When CaF2 [Fm-3m] (-3% biaxial strain in the (001) plane) is calculated with GW (G₀W₀@LDA), the calculated energy gap is 11.14 eV. Measurements on unstrained CaF2 (fluorite, Fm-3m) find a band gap of 12.2 eV (low temperature).

When Hg4SeTe3 [P-43m] (-3.6% uniaxial strain along [111]) is calculated with DFT-r2SCAN (remark: doubtful: the gap is so narrow that the bands may be crossed or inverted), the calculated energy gap is 0.05 eV.